According to PBEsol on HSE06 geometries, Pb incorporated on the Mg sublattice in MgO (charge +1, spin 1/2, about Oh symmetry, nucleus: Pb with 6 O at 2.24 Å, part of the defect and with the most spin) (remark: the isotropic part lacks core polarization) has a ²⁰⁷Pb isotropic hyperfine constant A_iso of 36362 MHz and a b for ²⁰⁷Pb (A∥ = a + 2b) of 0.00 MHz.